First-principles data

Crystal & Case & Theory & Remark & Result \\
\hline
Lu-doped wurtzite Ga0.75Sc0.25N with Lu on 4.17% of cation sites & fully relaxed, single Ga34Sc12Lu2N48 SQS & LDA & the same calculation in r2SCAN+rVV10 missed its lab check & optical permittivity perpendicular to c 6.12; optical permittivity along c 6.28 \\
unsupported (001) nanosheet comprising 6 cationic layers of orthorhombic Pca21-HfO2 & spontaneous polarization along c, positive termination gains 1 F⁻ and negative termination gains 1 H⁺, both per 26 Å² & one-shot HSE06 on r2SCAN+rVV10 orbitals and geometries & not checked against measurements; sensitive to the arrangement of H; the k-mesh can miss a band edge & ionisation energy (polarization's positive face) 7.10 eV; ionisation energy (polarization's negative face) 7.19 eV; electron affinity (polarization's positive face) 2.01 eV; electron affinity (polarization's negative face) 2.10 eV; theoretical band gap (counting any surface states) 5.09 eV \\
reaction HCl + GeH2(OH)(GeH3) → H2O + GeH2Cl(GeH3) in aqueous solution & solutes in molecular (undissociated) form, 1 M in pure water, implicit solvation only & ωB97M-V/C-PCM//B3LYP-D4 & checked against only a few measurements & Gibbs energy of reaction at 25 °C -47.5 kJ/mol \\
Si0.5Ge0.5 (100) (2x1, H termination, 1 H/dimer atom) & reaction Si-H* + Zr(NMe2)4 → Si-Zr(NMe2)3* + HNMe2 (ligand exchange on a hydrogen-ended surface), 1.22 nm² surface cell & r2SCAN+rVV10 & one random arrangement of the alloy & H-N distance at the transition state (a bond that the reaction forms) 1.35 Å; Zr-Si distance at the transition state (a bond that the reaction forms) 4.46 Å; Si-H distance at the transition state (a bond that the reaction breaks) 1.79 Å; Zr-N distance at the transition state (a bond that the reaction breaks) 2.18 Å; lower bound on the transition state's imaginary frequency 946 cm-1 \\
gallium and niobium co-doped tetragonal-phase ZrO2 (P42/nmc), at 3.12% and 3.12% of cation sites, respectively & fully relaxed, single Zr30GaNbO64 SQS & HSE06 & the same calculation in r2SCAN+rVV10 missed its lab check & mean static permittivity (at fixed strain) 55.4; lowest principal static permittivity (at fixed strain) 18.5; middle principal static permittivity (at fixed strain) 72.4; highest principal static permittivity (at fixed strain) 75.4 \\
1T-hafnium disulphide & Al substitutional on Hf (AlHf) & DD-RSH-CAM & a lower state may be missing; this method missed its lab check & transition level above valence band (+1/-1) 0.31 eV; transition level below conduction band (+1/-1) 1.74 eV \\
one adsorbed H atom on the bare (10-10) surface of AlN & - & HSE06//r2SCAN+rVV10 & the same calculation in r2SCAN+rVV10 missed its lab check on barriers & hopping diffusion barrier in the easiest direction 1.736 eV; hopping diffusion barrier in the second easiest direction 2.132 eV \\
P21/c HfO2 co-doped with 12.5% Al and 6.25% Ti on the cation sublattice, charge-compensated by vacancies on 3.12% of O sites & fully relaxed, single Hf26Al4Ti2O62 SQS & r2SCAN+rVV10 & - & effective coordination number of O 3.2; mean bond length of O 2.070 Å \\